Computed values

Ca2Mg3Au2Ga in Cm, (010) surface, 4.4 Å film / HSE06 (remark: doubtful: it includes the strain energy of another functional's geometry) / γ_surf: 0.86 J/m^2
BaAl2O4 in P6322, no. 182, zirconium atom occupying an aluminum lattice site (Zr_{Al}), on 1 of 12 sublattice sites / HSE06 / unit cell dimension a: 5.262 Å / unit cell dimension c: 8.909 Å / average distance from the impurity site to the 4 nearest atoms: 1.966 Å / ΔV/V (per-atom volumes): 2.359 %
Sc5AlN6 in Cmmm, no. 65, neutral hydrogen interstitial defect (H_{i}), 24-atom supercell / PBEsol / computed highest occupied to lowest unoccupied eigenvalue gap: 0.000 eV
SrZnGa2 in Cmcm, no. 63, (001) surface, 13.4 Å slab / optPBE-vdW / DOS near EF (about ±0.2 eV): 0.470 states/eV per atom
RbMgSbBr6 in P312, no. 149 / PBEsol / mean atomic volume: 36.4 Å^3/atom
Ca3SbBr3 in Pm-3m, no. 221, neutral antimony-on-bromine antisite (Sb_{Br}), 28-atom supercell / HISS / computed highest occupied to lowest unoccupied eigenvalue gap: 0.000 eV / total spin moment ms of the cell: 2 μ_B / largest local magnetic moment (spin contribution): 0.930 μ_B
Ba6Se3S2 in C2, no. 5 / PBEsol / computed energy gap: 0.00 eV
BaAg2Ge2 in I4/mmm, no. 139, gallium atom occupying a germanium lattice site (Ga_{Ge}), Ga doping level: 10% / r2SCAN / DOS near EF (about ±0.4 eV): 0.369 states/eV per atom
Ge2Bi2Se5 in Cm, no. 8, (010) surface, 8.6 Å slab / HSE06 / ionization energy: 4.93 eV
CaNi4O8 in R-3m, no. 166 / LDA / DOS near EF (about ±0.4 eV): 0.626 states/eV per atom / spin polarisation in the vicinity of the Fermi level: 27.50 % / largest local magnetic moment (spin contribution): 1.032 μ_B
WRh3Al2 in P4/mmm, no. 123, (101) surface, 11.0 Å slab / HSE06 / computed energy gap: 0.00 eV
BaMgBiF in P4/nmm, no. 129, (100) surface, 13.9 Å slab / r2SCAN+D3(BJ)-ATM / electron affinity (EA): 2.13 eV
Sc2TiZn3 in P4/mmm, no. 123, (110) surface, 4.6 Å slab / PBEsol / WF: 4.01 eV
La3GeS2 in P-3m1, no. 164, (11-20) surface, 8.5 Å slab / HSE06 / WF: 2.85 eV
InCdTiCl6 in P312, (11-20) surface, 9.9 Å film / PBEsol / largest local magnetic moment (spin contribution): 0.867 μ_B
Sc2ZrCo3 in P4/mmm, no. 123, (110) surface, 8.8 Å slab / HSEsol / WF: 4.22 eV
NaLa2FeO6 in R-3, no. 148 / DD-RSH-CAM (remark: doubtful) / computed largest eigenvalue gap in the neighborhood of the Fermi level: 1.766 eV
MgNi2Al in P4/mmm, (110) surface, 4.1 Å film / HSE06 / WF: 4.13 eV
ScZrPd6 in P4/mmm, no. 123, neutral vacant zirconium site (Va_{Zr}), 32-atom supercell / PBEsol (remark: doubtful) / DOS near EF (about ±0.4 eV): 0.730 states/eV per atom
TiMo6CrN8 in P-1, neutral C interstitial, 32-atom cell, from the pure elements / SevenNet-0 (machine-learned potential) / energy of formation: 3.54 eV
Cr3Pd in Pm-3n, no. 223 / SOGGA / E_f: 0.20 eV atom⁻¹
RbPdF6, slab cut parallel to the (11-20) plane, approximately 8 Å thick, indexed in the ordered unit cell, with Cl on the outermost F sites / r2SCAN (remark: doubtful: the average over energy may be far from the value at the Fermi level itself, and can even change the other way) / DOS near EF (about ±0.2 eV): 0.699 states/eV per atom
Cs2PdCl4 in P4/mmm, Rb substituting for Cs, 12.5% Rb / r2SCANh / computed largest eigenvalue gap in the neighborhood of the Fermi level: 2.953 eV / computed highest occupied to lowest unoccupied eigenvalue gap: 2.953 eV
NiCo2S4 in I41/amd, no. 141, antimony atom occupying a nickel lattice site (Sb_{Ni}), on 1 of 4 sublattice sites / PBEsol / DOS near EF (about ±0.4 eV): 0.484 states/eV per atom
InGa4AlAs6 in P3 / PBEsol / electron effective mass: 0.03 m0
InFeTa2O8 in Cm / LAK (remark: doubtful: it includes the strain energy of another functional's geometry) / InTaO4–FeTaO4 mixing energy (C2/m endmembers as reference): 16.63 meV atom⁻¹
TaPd3 in P63/mmc, no. 194 / LDA / DOS near EF (about ±0.4 eV): 0.431 states/eV per atom
Fe15Si in Pm-3m, no. 221, neutral vacant iron site (Va_{Fe}) (site 1 of 4), 32-atom supercell / r2SCAN / average outward displacement of the defect's nearest neighbors: -0.099 Å / maximum atomic displacement in the host lattice: 0.099 Å
NiSiP2 in P3m1, (11-20) surface, 3.4 Å film / r2SCAN / mean nearest-neighbour distance: 2.132 Å / distance between the top and bottom atomic planes of the slab: 2.127 Å / closest atom–atom distance: 2.105 Å
Rb2CaNiF6 in Fm-3m, no. 225, neutral calcium-on-rubidium antisite (Ca_{Rb}), 30-atom supercell / HSE06 / computed largest eigenvalue gap in the neighborhood of the Fermi level: 2.913 eV / computed highest occupied to lowest unoccupied eigenvalue gap: 0.000 eV / total spin moment ms of the cell: 5 μ_B / largest local magnetic moment (spin contribution): 1.805 μ_B
Ni5Si in Pmmn, no. 59 / r2SCAN+rVV10 / mean atomic volume: 10.3 Å^3/atom
VNbO4 in P2/c, no. 13, (001) surface, 7.5 Å slab / v2-sregTM / magnetization M: 0.33 Bohr magnetons per atom